[r²SCAN] K2VO3F [Pnma]: largest spin moment on one atom = 0.000 μB